MgZnO2 (R3m), (11-20) surface, 6.5 Å film / PBEsol / E_vac − E_VBM: 5.55 eV
Hf3S4Se2, atomically thin sheet / PBEsol (remark: doubtful) / conduction band minimum below the vacuum level: 5.02 eV
In2Ga2PAs2Sb (Pmm2) / PBEsol (remark: doubtful) / VRH shear modulus G: 31.13 GPa / Young's modulus (Voigt–Reuss–Hill average): 79.45 GPa / polycrystalline Poisson's ratio ν (Hill average): 0.276 / empirically estimated Vickers hardness: 4.701 GPa / polycrystalline longitudinal elastic wave velocity vl: 4.340 km/s / aggregate shear-wave velocity VS: 2.414 km/s
trigonal AlInP2 (11-20) (No. 156), 8.0 Å slab / PBEsol / computed bandgap: 1.69 eV; vs measured: Al0.5In0.5P (alloy, F-43m): smallest direct gap 2.61 eV (film, 6e+17 carriers per cm³, p-type cladding layer in laser structure, photoreflectance)
CrSe8Ta3, atomically thin sheet / PW91 / density of states N(E) averaged over approximately EF ± 0.4 eV: 0.335 states/eV per atom / electron spin polarization in an energy window around EF: -19.31 % / highest spin moment of any atom: 1.778 μB
orthorhombic Cd2S2SeZn (No. 44) / PBEsol / a: 4.069 Å / b-axis lattice constant: 12.16 Å / unit-cell parameter c: 5.795 Å / ρ: 5.019 g/cm^3 / mean nearest-neighbour (NN) spacing: 2.410 Å / shortest interatomic distance: 2.319 Å
α-quartz SiO2 (P3221), (0001) surface, 10.9 Å film / r2SCAN / conduction band minimum below the vacuum level: 4.25 eV; vs measured: SiO2 (amorphous): electron affinity 0.9 eV (298 K)
orthorhombic IrNiSi2 (No. 25) / MACE-MPA-0 (machine-learned potential) / VRH shear modulus G: 69.44 GPa / Young's modulus (Voigt–Reuss–Hill average): 184.5 GPa / polycrystalline Poisson's ratio ν (Hill average): 0.328 / polycrystalline longitudinal elastic wave velocity vl: 5.190 km/s / aggregate shear-wave velocity VS: 2.624 km/s / Debye characteristic temperature from elastic data: 376.0 K